Simulation summary

[ωB97M-V//ωB97X-D3(BJ)] gaseous AsMe2(OSiMe3), name: dimethyl(trimethylsiloxy)arsine (remark: the ion is at best metastable): As 4p character of the excess-electron orbital in the fragmented anion = 74 %, O 2p character of the excess-electron orbital in the fragmented anion = 16 %, H 1s character of the excess-electron orbital in the fragmented anion = 5 %, root-mean-square radius of the orbital occupied by the excess electron in the dissociated anion = 2.0 angstrom